Computed values

bare In0.5Ga0.5As(110), As atom (bonded to 3 H, and to Ga of the surface) of intact adsorbed AsH3, coverage 0.69 per nm²
functional: r2SCAN+rVV10
remark: the alloy is an ordered stand-in
shortest As–H bond length: 1.50 Å
maximum bond distance r$_{max}$(As–H): 1.51 Å
distance from adsorbate As to the bonded surface Ga atom: 2.64 Å
height relative to the topmost heavy atom of the surface before adsorption: 1.6 Å